Computed values

Ge2Te3 (R-3m), sheet, 2 layers
functional: LDA
density of states within about 0.2 eV of the Fermi energy: 0.592 states/eV per atom

FeCo2Pt3Ni2 (P4mm, tetragonal)
functional: GGA-PBEsol
formation energy: -0.05 eV atom⁻¹

TiNbCoSi2 (C2/m, monoclinic)
functional: PET-OMat-S (machine-learned potential)
formation energy: -0.75 eV atom⁻¹

Ca9Te2SeC9 (P-62m, hexagonal)
functional: MACE-MPA-0 (machine-learned potential)
mean atomic volume: 19.9 Å³/atom